Crystal & Functional & Remark & Result \\
\hline
Si$_{0.68}$B$_{0.32}$O$_{1.84}$ glass & DFT (r2SCAN) & a learned potential made the glass & static dielectric constant 3.59 \\
Si$_{0.71}$B$_{0.24}$Al$_{0.05}$O$_x$N$_y$ glass (N/(N+O) = 0.63) & r2SCAN+rVV10 & a learned potential made the glass & density 2.746 g/cm³; Young's modulus 175 GPa; mean coordination of the cations 3.78; mean bond length 1.661 Å; formation energy -1.64 eV/atom \\
Al$_{0.52}$Si$_{0.4}$Sr$_{0.08}$O$_x$N$_y$ glass (N/(N+O) = 0.11) & DFT (r2SCAN) & a learned potential made the glass & calculated gap with tail states 3.75 eV \\
Al$_{0.92}$Sr$_{0.08}$O$_{1.46}$ glass & r2SCAN+rVV10 & a learned potential made the glass & density 3.258 g/cm³; Young's modulus 142 GPa; mean coordination of the cations 4.72; mean bond length 1.907 Å; formation energy -3.23 eV/atom \\
Ti$_{0.75}$Ge$_{0.15}$Al$_{0.1}$O$_{1.95}$ glass & DFT (r2SCAN) & a learned potential made the glass & static dielectric constant 21.7 \\
Al$_{0.48}$Si$_{0.47}$Ti$_{0.05}$O$_{1.76}$ glass & DFT (r2SCAN) & a learned potential made the glass & formation energy -2.99 eV/atom \\
La$_{0.47}$Al$_{0.28}$Hf$_{0.25}$O$_x$N$_y$ glass (N/(N+O) = 0.44) & r2SCAN with HSE06's shift & a learned potential made the glass & calculated Tauc gap 3.44 eV; refractive index at 633 nm 2.260 \\
Hf$_{0.83}$Ti$_{0.09}$Ta$_{0.08}$O$_{2.04}$ glass & r2SCAN with HSE06's shift & a learned potential made the glass & calculated Tauc gap 4.49 eV; refractive index at 633 nm 2.126 \\
amorphous Zr58Hf27La15 oxide & r2SCAN+rVV10 & a learned potential made the glass & density 6.694 g/cm³; Young's modulus 128 GPa; mean coordination of the cations 6.60; mean bond length 2.181 Å; formation energy -3.71 eV/atom \\
amorphous Al43Si40La17 oxide & DFT (r2SCAN) & a learned potential made the glass & formation energy -3.151 eV/atom \\
Si$_{0.78}$Sr$_{0.16}$Al$_{0.06}$O$_{1.81}$ glass & DFT (r2SCAN) & a learned potential made the glass & static dielectric constant 5.73 \\
Al0.54Hf0.26Si0.12La0.08Ox glass & r2SCAN+rVV10 & a learned potential made the glass & density 5.258 g/cm³; Young's modulus 126 GPa; mean coordination of the cations 5.14; mean bond length 1.967 Å; formation energy -3.38 eV/atom \\
Ge$_{15}$Sb$_{27}$Se$_{46}$Si$_{12}$ glass & r2SCAN with HSE06's shift & a learned potential made the glass & refractive index at 1550 nm 3.336 \\
La$_{0.51}$Nb$_{0.49}$O$_{1.99}$ glass & DFT (r2SCAN) & a learned potential made the glass & static dielectric constant 24.1 \\
amorphous Zr91Ti9 oxide & DFT (r2SCAN) & a learned potential made the glass & static dielectric constant 24.1 \\
As$_{24}$Ge$_{11.5}$Te$_{64.5}$ glass & r2SCAN+D3 & a learned potential made the glass & formation energy 0.0914 eV/atom \\
Si$_{0.38}$Mg$_{0.34}$Al$_{0.28}$O$_{1.52}$ glass & DFT (r2SCAN) & a learned potential made the glass & static dielectric constant 7.24 \\
Al$_{0.72}$Sr$_{0.17}$Zn$_{0.11}$O$_{1.36}$ glass & DFT (r2SCAN) & a learned potential made the glass & static dielectric constant 9.06 \\
amorphous Al46Ti28Hf26 oxide & r2SCAN+rVV10 & a learned potential made the glass & density 5.320 g/cm³; Young's modulus 140 GPa; mean coordination of the cations 5.32; mean bond length 1.946 Å; formation energy -3.38 eV/atom \\
amorphous Si88Al12 oxide & r2SCAN with HSE06's shift & a learned potential made the glass & calculated Tauc gap 7.39 eV; refractive index at 633 nm 1.479 \\
Ga$_5$Sb$_{57}$Se$_{38}$ glass & r2SCAN with HSE06's shift & a learned potential made the glass; this method failed a lab check: Tauc gap, between like materials & calculated Tauc gap 0.582 eV \\
Ta$_{0.62}$Ba$_{0.3}$Sr$_{0.08}$O$_{1.93}$ glass & r2SCAN with HSE06's shift & a learned potential made the glass & calculated Tauc gap 4.90 eV; refractive index at 633 nm 1.940 \\
amorphous Hf31Zr29La21Nb19 oxide & DFT (r2SCAN) & a learned potential made the glass & static dielectric constant 21.7 \\
Hf$_{0.62}$Y$_{0.23}$Ti$_{0.15}$O$_{1.885}$ glass & r2SCAN+rVV10 & a learned potential made the glass & density 7.813 g/cm³; Young's modulus 141 GPa; mean coordination of the cations 6.41; mean bond length 2.135 Å; formation energy -3.72 eV/atom \\